First-principles data

At the GGA-PBE level, WReB [No. 189] (nonmagnetic calculation) shows a mean atomic volume of 12.2 A^3/atom. According to HSE, Tl2CuAu3Se3 [P2/c] has a calculated bandgap of 1.50 eV.